[r²SCAN+rVV10] porous organosilicate glass (SiCOH) with a CH3:Si ratio of 2:3 (Si27C18O45H54 model), reaction Si-O + NH3 → Si-NH2 + H-O of one molecule with one Si-O bond, pre-reactive complex for attack on Si with 3 O and 1 C neighbours, at one 1.64 Å bond chosen for a low-lying transition state, the departing O joined to 2 Si at 128° to the bond (remark: the glass is a bond-switching model): separation between the Si under attack and the departing O = 1.66 angstrom, Si···N separation of the attacked centre and the guest molecule's N = 3.84 angstrom, distance between the N of the molecule and the transferred H = 1.02 angstrom, separation between the departing oxygen and the hydrogen being transferred = 3.48 angstrom